Simulation summary

Within PET-OMat-S (machine-learned potential), Al2As2InSb [P3m1, #156] is found to have a Hill-averaged shear modulus GH of 29.13 GPa, a Hill Young's modulus EH of 73.72 GPa, a C11 of 88.94 GPa, a C12 of 31.42 GPa, a C13 of 30.64 GPa and a C33 of 109.5 GPa.